Task: estimate the HSEsol result for Cs2SiAs2 (space group Ibam).
Answer: magnetic moment 0.00 μB per atom

Task: estimate the r²SCAN result for YNbCo4Sn2 (space group I41/amd).
Answer: magnetic moment 0.50 μB per atom

Q: What does r²SCAN give for LaRhSb (space group P63/mmc)?
A: The magnetic moment is 0.00 μB per atom.

Q: What does r²SCAN+U give for spinel Cd2GeO4?
A: The magnetic moment is 0.00 μB per atom.

Task: estimate the GGA-PBE result for KLaSe2 (space group R-3m).
Answer: magnetic moment 0.00 μB per atom

Task: estimate the r²SCAN result for LiMgTl2 (space group R-3m).
Answer: magnetic moment 0.00 μB per atom

Q: What does GGA-PBE give for W6AlGe (space group Pm-3)?
A: The magnetic moment is 0.00 μB per atom.

Task: estimate the r²SCAN+rVV10 result for Cs2AgAuCl6 (space group P21).
Answer: magnetic moment 0.00 μB per atom

Q: What does r²SCAN+rVV10 give for zeta-phase Ta4C3?
A: The magnetic moment is 0.00 μB per atom.

Task: estimate the r²SCAN result for EuBeTaO5 (space group C2/c) (remark: the magnetic order is undecided).
Answer: magnetic moment 0.75 μB per atom

Task: estimate the r²SCAN+rVV10 result for LaBiO2I2 (space group P4mm).
Answer: magnetic moment 0.00 μB per atom

Q: What does r²SCAN+rVV10 give for KInTe2 (space group I4/mcm)?
A: The magnetic moment is 0.00 μB per atom.

Task: estimate the r²SCAN+D4 result for C3HS5Cl (space group P1).
Answer: magnetic moment 0.00 μB per atom

Q: What does r²SCAN give for Cr(SO4)Cl (space group P4/nmm)?
A: The magnetic moment is 0.00 μB per atom.

Task: estimate the r²SCAN+U result for Sr2CoGaO5 (space group Pnma).
Answer: magnetic moment 0.00 μB per atom

Task: estimate the r²SCAN result for ScCuC (space group F-43m).
Answer: magnetic moment 0.00 μB per atom

Q: What does r²SCAN give for LiGaSi2O6 (space group Aea2)?
A: The magnetic moment is 0.00 μB per atom.

Q: What does GGA-PBE give for U2Co3Al (space group P63/mmc)?
A: The magnetic moment is 0.07 μB per atom.

Q: What does r²SCAN+rVV10 give for CsAl2Cl7 (space group C2)?
A: The magnetic moment is 0.00 μB per atom.

Task: estimate the optB86b-vdW result for AcCl2F (space group P63/mmc).
Answer: magnetic moment 0.00 μB per atom

Q: What does r²SCAN+U give for LiCrVO4F (space group P-1)?
A: The magnetic moment is 0.00 μB per atom.

Task: estimate the r²SCAN+rVV10 result for Pb(OH)2 (space group Aea2).
Answer: magnetic moment 0.00 μB per atom

Task: estimate the HSEsol result for K2NaAlAs2 (space group Ibam).
Answer: magnetic moment 0.00 μB per atom

Q: What does GGA-PBE give for Ca2VCl6 (space group R-3)?
A: The magnetic moment is 0.33 μB per atom.